Formula; Case; Method; Remark; O K-edge XANES onset energy at σ = 0.25 Mb [eV]; Absorption-weighted mean photon energy ⟨E⟩ at the O K edge from 528 to 548 eV [eV]; O K-edge XAS peak position (only peak) [eV]
a-InGaZnO4 at a low density of 5.53 g/cm³; O atom (neighbours Ga at 1.82 Å (which has 4 O), Ga at 1.89 Å (4 O), Zn at 1.97 Å (4 O)), quenched structure 7, no defects, broadening of 1 eV, energy axis shifted so the ZnO peak matches experiment; LAK with a full core hole on r²SCAN geometries; "such values missed their lab check; a learned potential made the glass"; 532.65; 538.52; 535.0